Computed values

When the reaction Hf(NMe2)4 → HfC8H24N4(H)* (in which the surface's O-H bond parts, with what it took from the surface in brackets; Hf(NMe2)4 = tetrakis(dimethylamido)hafnium) at a full inhibitor layer of 1,2-ethanedithiol (bound by ethanedithiol + OH* → C2H5S2* + H2O; 3.3 per nm²) on amorphous HfO2 with 6.7 OH per nm² (1.19 nm² cell) is calculated with HSE06-D3(BJ)//r2SCAN+rVV10 (remark: not checked against measurements; one patch of a glass that a learned potential made), the E_TS relative to the separated reactants is -0.51 eV and the activation barrier from the adsorbed state is 0.40 eV.